At the PBE0 level, InGaAs2 (P3m1) ((0001) plane strained biaxially by +1.6%) shows a calculated bandgap of 0.41 eV. In experiments on Ga0.5In0.5As (alloy), the band gap is 0.8 eV (polycrystal, 100 K, direct, n = 5e16 to 2.5e18 cm-3, photoconductivity).
According to r2SCAN, HfZrS2Se2 (P1) (P1-type order, 50% pairs of dissimilar atoms) has a calculated bandgap of 2.05 eV.
At the HSE06@PBE level, Na2NbBiO6 (R-3) shows a calculated bandgap of 2.72 eV.
According to PBE+D3(BJ), NaInBr4 (P3m1) (remark: doubtful: the gap is so narrow that the bands may be crossed or inverted) has a calculated bandgap of 0.12 eV.